Computed values

## EuO<sub>8</sub>Tc<sub>2</sub> in P-3m1, No. 164
r2SCAN+rVV10 results
distance between the nearest technetium and oxygen atoms: 1.69 angstrom
distance between the nearest europium and oxygen atoms: 2.38 angstrom

## 6H-Ba<sub>3</sub>CaO<sub>9</sub>Ru<sub>2</sub>, (10-10) slab, 2 Ba (out of Ba<sub>2</sub>Ru<sub>2</sub>) termination above 2 O, 2 O, 2 Ru (out of Ba<sub>2</sub>Ru<sub>2</sub>) and 4 O
r2SCAN results
Ba surface-atom displacement along the outward normal, referenced to the slab center: -0.26 angstrom